amorphous InGaZnO4, O vacancy (charge +1; the missing O was bonded to 1 Ga and 2 Zn; nearest metals Ga at 1.7 Å, Zn at 2.1 Å, Zn at 2.4 Å, Ga at 3.2 Å and Ga at 3.4 Å)
functional: HSE
remark: not checked against measurements; a learned potential made the glass; it may ionize in a larger cell
energy relative to the mean of the two neighbouring charge states (positive if this form is never stable): 0.80 eV

perovskite SrTiO3 supercell of 8 formula units with 1 Ti replaced by Ga and another 1 by Nb, lowest-energy config. found, stress = 0, SG P1, pseudocubic a ≤ b ≤ c
functional: GGA-PBEsol
remark: the same calculation in PBEsol on the r2SCAN+rVV10 structure missed its lab check
optical permittivity along a: 5.76
optical permittivity along b: 5.76
optical permittivity along c: 5.86

clean Ru(0001), reaction RuO4 → RuO3* + O* at a full inhibitor layer of butyl(dimethylamino)dimethylsilane (bound by SiMe2(nBu)(NMe2) → SiC8H20N* + ½ H2; 1.9 per nm²), 1.57 nm² supercell
functional: optB88-vdW//r2SCAN+rVV10
remark: not checked against measurements; the inhibitors move aside, over an unknown barrier
reaction energy (from the separated reactants to the adsorbed products): -4.51 eV

Si4O5N2-covered Si(001), Si atom (bonded to 1 O at 1.65 Å and 3 Si at 2.35 to 2.37 Å; 4.1 Å from the defect's centre; 2.3 Å into the Si from the interface) at interstitial H (charge -1; 0.7 Å into the Si from the interface) in a stack
functional: HSE06 ΔSCF
remark: atoms' shifts narrowly missed their lab check; one small model of the interface; the frozen core made Si's shifts 12% too large in test molecules
core-level Si 2p binding-energy shift (relative to the same atom without the defect): -0.29 eV

amorphous HfO2 with a surface OH concentration of 6.7 per nm², reaction O-H* + O-Hf(NEtMe)3* → (O)2Hf(NEtMe)2* + HNEtMe (later ligand exchange; following O-H* + Hf(NEtMe)4 → O-Hf(NEtMe)3* + HNEtMe; the grafted Hf is bonded to two O and one OH of the surface), 1.19 nm² surface cell
functional: rev-vdW-DF2//r2SCAN+rVV10
remark: not checked against measurements; one patch of a glass that a learned potential made
reaction energy (to the separated products, at the best site found): 0.43 eV
reaction energy (to the adsorbed products, before desorption): -0.24 eV

α-cristobalite SiO2(101) with 4.9 single silanols per nm², reaction O-H* + InCl3 → O-InCl2* + HCl (first ligand exchange), 1.63 nm² cell
functional: transition-state theory on HSE06-D3(BJ)//r2SCAN+rVV10
remark: r2SCAN+rVV10 missed its lab check on barriers; the products lie above the transition state
log10 of the rate constant of crossing the barrier in s⁻¹ (from the adsorbed state, 100 °C): 3.1
log10 of the rate constant of crossing the barrier in s⁻¹ (from the adsorbed state, 200 °C): 5.0
log10 of the rate constant of crossing the barrier in s⁻¹ (from the adsorbed state, 300 °C): 6.2
log10 of the rate constant of crossing the barrier in s⁻¹ (from the adsorbed state, 400 °C): 7.1

clean Mo(110), reaction AlEt3 → AlEt2* + Et* (AlEt3 = triethylaluminium) at a full inhibitor layer of butanethiol (bound by BuSH → C4H9S* + ½ H2; 5.9 per nm²), 10 Pa gas pressure, 1.54 nm² cell
functional: transition-state theory on rev-vdW-DF2//r2SCAN+rVV10
remark: not checked against measurements; a higher saddle may lie on the way; an unconfirmed saddle; the inhibitors move aside, over an unknown barrier; the product can fall back, so it assumes a further step that takes 1 s; with estimated vibrations
log10 of the net rate per site in s⁻¹, ignoring competing reactions (150 °C): -40.0
log10 of the net rate per site in s⁻¹, ignoring competing reactions (250 °C): -35.3
log10 of the net rate per site in s⁻¹, ignoring competing reactions (350 °C): -32.0

Ir (Fm-3m), pair of oxygen atoms substituting for iridium in off-center positions, 108-site supercell, 2.41 Å apart, on lattice sites 2.72 Å apart, sharing no host neighbours, one O beside 2 Ir, one O beside 3 Ir
functional: PBEsol on rescaled r2SCAN geometries
remark: the same calculation in r2SCAN missed its lab check on indium's pairs in Cu and Ag; may include binding to the vacancy beside O; the interaction reaches far, so further shells and periodic images may matter
binding energy (positive if they attract): 0.670 eV

amorphous gallium-zinc oxide (1:2 Ga:Zn), O vacancy holding one H (charge 0; as H on metal; the missing O was bonded to 3 Ga; nearest metals Ga at 1.7 Å, Ga at 1.9 Å, Ga at 2.1 Å, Zn at 2.6 Å and Zn at 3.4 Å)
functional: HSE
remark: not checked against measurements; a learned potential made the glass; it may ionize in a larger cell
energy relative to the mean of the two neighbouring charge states (positive if this form is never stable): 0.52 eV

gas-phase dissociative ionization e⁻ + GeF4(NHMe2) → GeF4⁺ + HNMe2 + 2 e⁻
functional: r2SCAN-D4//ωB97X-D3(BJ)
remark: not checked against measurements
thermochemical threshold energy at 0 K: 15.34 eV

mono-H-terminated Si(100)-(2×1) (one H bonded to each dimer atom), etch step (*Si)2(*SiH)SiH + MeOH(g) → (*Si)2(*SiH)Si(OCH3) + H2(g) (MeOH replacing H), 1.18 nm² surface cell
functional: RPBE//r2SCAN+rVV10
remark: r2SCAN+rVV10 missed its lab check on barriers
activation barrier (from the adsorbed state): 1.58 eV
transition-state energy (relative to the separated reactants): 1.78 eV
reverse barrier (from the adsorbed products): 2.05 eV
overall barrier (largest rise from any state to a later one, desorption included): 1.78 eV

amorphous In-Ga oxide (In:Ga = 1:1), In atom (bonded to 6 O at 2.02 to 2.44 Å), defect-free, quenched sample 2
functional: r2SCAN with semicore states
remark: such values missed their lab check, which had only other elements; a learned potential made the glass
quadrupole coupling C_Q of ¹¹⁵In: -243 MHz